DFT results

1. gaseous GaMe2(NEt2), name: (diethylamido)dimethylgallium: PBE0-D3(BJ)//ωB97X-D3(BJ) (remark: not checked against measurements; the ion is at best metastable) adiabatic electron affinity EA_ad -0.18 eV, VDE (anion) 0.60 eV
2. gaseous AlMe2(nPr), name: dimethyl(propyl)aluminium: B2GP-PLYP-D3(BJ)//ωB97X-D3(BJ) (remark: not checked against measurements; the ion is at best metastable) adiabatic electron affinity EA_ad -0.06 eV, VDE (anion) 0.66 eV
3. gaseous Rh(OMe), name: methoxorhodium: r²SCAN-D4//ωB97X-D3(BJ) (remark: not checked against measurements; a ground state's spin is unsure) adiabatic electron affinity EA_ad 1.11 eV
4. gaseous AsCl(NCO), name: chloro(isocyanato)arsenic: ωB97M-V//ωB97X-D3(BJ) (remark: not checked against measurements) adiabatic electron affinity EA_ad 1.83 eV
5. gaseous Te(SiMe3)2, name: bis(trimethylsilyl)tellurium: ωB97M-V//ωB97X-D3(BJ) (remark: not checked against measurements; the ion is at best metastable) adiabatic electron affinity EA_ad -0.41 eV, VDE (anion) 1.39 eV
6. gaseous Ni(CO)3(py), name: tricarbonyl(pyridine)nickel: ωB97M-V//ωB97X-D3(BJ) (remark: not checked against measurements) adiabatic electron affinity EA_ad 0.31 eV, VDE (anion) 0.40 eV
7. gaseous IrI, name: iridium monoiodide: ωB97M-V//ωB97X-D3(BJ) (remark: not checked against measurements; a ground state's spin is unsure) adiabatic electron affinity EA_ad 1.87 eV
8. gaseous PH(OtBu), name: (tert-butoxo)hydridophosphorus: ωB97M-V//ωB97X-D3(BJ) (remark: not checked against measurements) adiabatic electron affinity EA_ad 0.81 eV
9. gaseous ZnO, name: zinc monoxide: PBE0-D3(BJ)//ωB97X-D3(BJ) (remark: this method's mean absolute error is over its lab check's limit; the neutral has a lower form) adiabatic electron affinity EA_ad 2.20 eV
10. gaseous SiH2(hmds), name: (bis(trimethylsilyl)amido)dihydridosilicon: ωB97M-V//ωB97X-D3(BJ) (remark: not checked against measurements) adiabatic electron affinity EA_ad 1.51 eV
11. gaseous CF3OCHF2, name: difluoromethyl trifluoromethyl ether: PBE0-D3(BJ)//ωB97X-D3(BJ) (remark: not checked against measurements) EA (adiabatic, anion made up of loosely associated fragments) 0.52 eV, E(neutral) − E(anion) at the optimised anion geometry (weakly bound fragments) 5.01 eV
12. gaseous Ir(C5Me5)(C2H4)2, name: bis(ethylene)(pentamethylcyclopentadienyl)iridium: PBE0-D3(BJ)//ωB97X-D3(BJ) (remark: not checked against measurements; more diffuse functions might bind the anion more; the ion is at best metastable; a dipole-bound anion wouldn't show in this basis) adiabatic electron affinity EA_ad -0.68 eV
13. gaseous Hf(tBu)Cl2, name: (tert-butyl)dichlorohafnium: ωB97M-V//ωB97X-D3(BJ) (remark: not checked against measurements) adiabatic electron affinity EA_ad 0.96 eV
14. gaseous Cp, name: cyclopentadienyl radical: r²SCAN-D4//ωB97X-D3(BJ) (remark: this method's mean absolute error is over its lab check's limit) adiabatic electron affinity EA_ad 1.69 eV
15. gaseous AlMe2(OtBu), name: (tert-butoxo)dimethylaluminium: r²SCAN-D4//ωB97X-D3(BJ) (remark: not checked against measurements; the ion is at best metastable) adiabatic electron affinity EA_ad 0.07 eV, VDE (anion) 0.84 eV
16. gaseous CF3CFCF2I: ωB97M-V//ωB97X-D3(BJ) (remark: not checked against measurements) EA (adiabatic, anion made up of loosely associated fragments) 3.58 eV